Simulation summary

NNi6Pd2 in Fm-3m by DFT-HSE06 -> calculated band gap 0.00 eV
BeSe3Te2Zn4 in Imm2, (100)-oriented surface, 6.1 Å thick layer by DFT-PBEsol -> calculated band gap 1.29 eV
LiSe2Zr in P-3m1 by mBEEF -> calculated band gap 0.00 eV
C4GaO4Sc3Y4 in Pm by DFT-PBEsol -> calculated band gap 0.44 eV